DFT results

When the reaction N-H* + Ru(EtCp)(dmpd) → N-Ru(EtCp)* + Hdmpd (Ru(EtCp)(dmpd) = (2,4-dimethylpentadienyl)(ethylcyclopentadienyl)ruthenium) at a full inhibitor layer of acetic acid (bound by AcOH + NH2* → C2H3O2* + NH3; 4.3 per nm²) on amorphous Si3N4 with 4.3 NH2 and 4.3 NH per nm² (1.16 nm² cell, gas at 10 Pa) is calculated with transition-state theory on optB88-vdW//r2SCAN+rVV10 (remark: not checked against measurements; from a constrained structure, not a true saddle; its edge-sharing tetrahedra may be unusually reactive; one patch of a glass that a learned potential made; the slab has a lower form; with estimated vibrations), the Arrhenius activation energy of the reaction from the adsorbed state (250 °C) is 2.92 eV, the log10 of the rate constant of the reaction from the adsorbed state in s⁻¹ (250 °C) is -13.8, the log10 of the reverse rate constant in s⁻¹ (250 °C) is -0.9 and the log10 of the reaction probability per collision (250 °C) is -22.2.